Calculated properties

formula  system  method  remark  contribution of the assigned motion to the band [%]
a-SiO2 with 4.1 surface OH sites per nm²  band of the skeletal bend at N bonded to two C and Hf (mixed with the skeletal bend at Hf bonded to three N and O; 2 modes per cell) at the reacting site after the step O-H* + Hf(NEtMe)4 → O-Hf(NEtMe)3* + HNEtMe, 1.5 nm² cell  r2SCAN+rVV10  one small patch, and a learned potential made the glass; the product may have lower forms; less sure, as it couples to atoms that were held  31